First-principles data

ZnNb3 (space group Pm-3n), neutral Nb monovacancy, Zn-rich case, periodic cell with 32 atoms; DFT (PBEsol); E_form: 2.02 eV
ordered Ba0.5Sr0.5AgZn (space group P-3m1), neutral Ag monovacancy, relative to the pure elements, supercell of 24 atoms; HSE06 hybrid DFT (remark: doubtful: it includes the strain energy of another functional's geometry); E_form: 0.72 eV